Compound	Symmetry	Functional	Critical temperature within the anisotropic Migdal–Eliashberg formalism [K]	experiment
A15 Mo3Os	Pm-3n	anisotropic Eliashberg theory in PBEsol	16.6	superconducting temperature 12.7 K (A15)
A15 Cr₃Ge	-	anisotropic Eliashberg theory in PBEsol	0.8	superconducting temperature 1.2 K (A15, highest reported, composition may deviate from 3:1)